{"compound": "clean RuAl(110) slab", "system": "S atom (in C4H4S; bonded to C, and to 2 Ru and Al of the surface) of reacted thiophene (rearranged), coverage 1.00 per nm²", "method": "PBEsol ΔSCF on r²SCAN+rVV10 geometries", "remark": "its lab check passed, but had no case like this; other products may be lower", "S 2p3/2 BE (vs. EF, one-point calibration to experiment) [eV]": 162.58}
{"compound": "bare Ru(0001) slab", "system": "S atom (bonded to 3 Ru of the surface) of adsorbed atomic S, coverage 0.99 per nm²", "method": "PBEsol ΔSCF on r²SCAN+rVV10 geometries", "S 2p3/2 BE (vs. EF, one-point calibration to experiment) [eV]": 161.70}